Compound  Space group  Case  Theory  Remark  net spin moment [μB per atom]  experiment
elpasolite CrNaK$_{2}$F$_{6}$(110) surface  -  8.8 Å thin film  r²SCAN+rVV10  -  0.30  -
NiCo  P-6m2  -  BEEF-vdW  -  1.14  NiCo (Fm-3m): saturation moment per atom 1.2 μB (extrapolated to 0 K and infinite field, magnetic induction)
Co$_{5}$Cr  C2/m  -  PBEsol  doubtful  0.66  -
NiPd$_{2}$  -  film with its surfaces parallel to the (001) planes, ≈12-Å-thick layer, film plane {110} in the underlying cubic frame, outermost Pd exchanged for Pt  mBEEF  -  0.60  -
TlRuTeO$_{6}$  P312  -  r2SCAN  -  0.14  -
Mn3Ga  P63/mmc  -  r2SCAN  not the ground state; doubtful: the cells may be in different spin or electronic states, so their differences needn't come from the stated change  1.56  Mn3Ga (D022, I4/mmm): saturation moment per atom 0.26 μB
Fe5Ir  Cmmm  (100) surface, 8.1 Å film  HSE06  -  2.61  -
Mn$_{2}$NbZr(110) surface  Fm-3m  8.7 Å thin film  HSE06  -  1.30  -
NiCO$_{5}$  P1  2D sheet, layer count 2  TASK  doubtful: the run may have ended in a false, metastable or unconverged electronic or spin state  0.29  -
Rh$_{5}$Fe$_{4}$Mg  P4/mmm  -  r2SCAN  -  1.81  -
HoSI  Pmmn  2D sheet, layer count 1  r²SCAN+D3(BJ)  -  1.33  -
Ga$_{12}$Mn  Im-3  -  PBEsol  -  0.03  -
CaMnRuSi2  I-4m2  -  HISS  -  0.62  -
AlMn$_{2}$O$_{6}$  -  film with its surfaces parallel to the (10-10) planes, ca. 8 Å thick, in the ordered crystal's own setting, outermost Mn sites occupied by Zn  LDA  doubtful: the run may have ended in a false, metastable or unconverged electronic or spin state  0.00  -
Co$_{2}$Fe$_{3}$(110) surface  P4/mmm  7.9 Å thin film  r2SCAN  -  2.45  -
AlGa$_{2}$Mn$_{3}$(100) surface  Cmmm  3.8 Å thin film  HSE06  -  1.99  -